Computed values

RPBE on r2SCAN geometries predicts that an Ta atom occupying an Ru site in amorphous Ru70Ta30 (site-averaged) (remark: not checked against measurements; a learned potential made the glass; only 1 site gave a value; sites were chosen for an easy hop of the host's atom) has an Eb(solute–V_Ru), neighbouring pair, positive for attraction of 0.15 eV and a vacancy exchange barrier with a neighboring Ru vacancy of 0.40 eV. PBEsol on r2SCAN geometries predicts that an Bi atom occupying an Ru site in amorphous Ru70Ta30 (site-averaged) (remark: not checked against measurements; a learned potential made the glass; only 1 site gave a value; sites were chosen for an easy hop of the host's atom) has an Eb(solute–V_Ru), neighbouring pair, positive for attraction of 0.81 eV and a vacancy exchange barrier with a neighboring Ru vacancy of 0.33 eV.